Computed values

We ran HSE06 on Cu substituting for Ti (15-fold site) in Ti5Ge3 (P63/mcm) (1 in 20) and found that its N(E) within ~0.4 eV of E<sub>F</sub> is 0.418 states/eV per atom.

When the (100) tetragonal MnCaAsH surface (P4/nmm) (7.6 Å film) is calculated with mBEEF, the N(E) within ~0.2 eV of E<sub>F</sub> is 0.373 states/eV per atom, the spin polarisation in the vicinity of the Fermi level is 19.94 % and the maximum local spin moment is 3.377 μ_B.

We ran HSE06 on the (110) monoclinic Sr<sub>2</sub>P<sub>2</sub>O<sub>7</sub> surface (C2/m) (11.4 Å film) and found that its electron affinity χ is 0.89 eV.

When monoclinic Zr<sub>3</sub>Ba<sub>2</sub>O<sub>8</sub> (C2/m) is calculated with DSH, the calculated energy band gap is 6.83 eV.